Crystal & Space group & System & Method & Remark & Result \\
\hline
Al₅As₄Sb & R3m, #160 & - & LAK & doubtful: it includes the strain energy of another functional's geometry & formation energy -0.48 eV atom⁻¹ \\
SnGe₂Sb₂Te₆ & R3m, #160 & at a pressure of 4 GPa & r²SCAN+rVV10 & - & lowest zone-center optical phonon frequency (negative if imaginary) 34.25 cm⁻¹ \\
YAl2GaN4 & Pmm2 & - & HSE & - & formation energy -1.13 eV atom⁻¹ \\
Pt₃Nb & P4/mmm, #123 & - & DFT-LDA & - & density of states within about 0.2 eV of the Fermi energy 0.780 states/eV per atom; average v_F 5.553 10⁵ m/s \\
Li₃AsSe₃S & Cm, #8 & - & GGA-PBEsol & - & transverse acoustic velocity v_T in polycrystalline form 1.621 km s⁻¹; Debye characteristic temperature from elastic data 192.8 K \\
Zn₂HfSi & P4/mmm, #123 & - & r²SCAN & - & density 9.103 g cm⁻³; mean nearest-neighbour distance 2.743 Å; unit-cell parameter a 3.879 Å; length of lattice vector c 4.089 Å; average distance from the Hf site to its 12 nearest neighbors 2.793 Å \\
tantalum diphosphide & P1̄, #2 & - & SCAN+rVV10 & - & cell volume per atom 15.6 A^3/atom \\
CdZn2Te3 & Cmc21 & - & r²SCAN & - & directionally averaged hole effective mass (harmonic mean) 0.281 m_0 \\
InGeSb2 & R-3m & - & AM05 & - & density of states within about 0.2 eV of the Fermi energy 0.509 states/eV per atom; average v_F 9.926 10⁵ m/s \\
Ga₅CuZr & P4/mmm, #123 & - & mBEEF & - & cell volume per atom 16.5 A^3/atom \\
Zn₂CuAg & P4/mmm, #123 & - & PET-OMAD-S (machine-learned potential) & - & elastic constant C44 74.08 GPa; Hill-averaged Poisson ratio 0.377 \\
K2ScBO4 & I-4 & - & SevenNet-0 (machine-learned potential) & - & formation energy -2.47 eV atom⁻¹ \\
Zn₄Ca₃BaGe₄ & C2/m, #12 & ε_[001] = -2.4%, uniaxial & vdW-DF2 & - & density of states within about 0.4 eV of the Fermi energy 0.254 states/eV per atom; E(ε) − E(0) 3.514 meV atom⁻¹; uniaxial stress (+ tensile, − compressive) -1.880 GPa \\
SnNiAuIn & P3m1, #156 & (112̄0) biaxial strain, ε = +1.5% & HSE & - & density of states within about 0.2 eV of the Fermi energy 0.404 states/eV per atom; average v_F 9.582 10⁵ m/s; half-trace of the in-plane stress tensor (compression negative) 1.692 GPa \\
CaK₂H₃F & Immm, #71 & - & GGA-PBEsol & - & bulk modulus 25 GPa \\
Bi₂STeCl₂ & P3m1, #156 & ε_[0001] = +2%, uniaxial & DFT-LDA & - & lowest zone-center optical phonon frequency (negative if imaginary) 22.53 cm⁻¹ \\
In4PAsSb2 & R3m & at 1 GPa & DFT-LDA & - & cell volume per atom 29.4 A^3/atom \\
InGaBAlP₄ & Pm, #6 & ε_[001] = -2.4%, uniaxial & HSE & - & lowest zone-center optical phonon frequency (negative if imaginary) 68.41 cm⁻¹ \\
EuGe2-type barium disilicide & - & at a pressure of 6 GPa & GGA-PBEsol & - & e-ph resistivity at room temperature (I ∥ ab) 19.44 uOhm cm; c-axis electron-phonon resistivity at room temperature 38.83 uOhm cm; λ 0.438; electron mean free path at room temperature 7.914 nm \\
SrCaSb & I4/mmm, #139 & - & LAK & doubtful: it includes the strain energy of another functional's geometry & formation energy -0.82 eV atom⁻¹ \\
ZnCd₂MgO₄ & Cm, #8 & - & MACE-MPA-0 (machine-learned potential) & - & bulk modulus 103 GPa \\
Zr₃Zn & Pmmn, #59 & - & DFT-LDA & doubtful: it includes the strain energy of another functional's geometry & formation energy -0.08 eV atom⁻¹ \\
Cr₂TaSiC₄ & P3m1, #156 & at a pressure of 4.5 GPa & HSE12s & - & theoretical band gap 0.00 eV \\
PdV₂ & P4/nmm, #129 & - & HSE & - & density of states within about 0.2 eV of the Fermi energy 0.638 states/eV per atom \\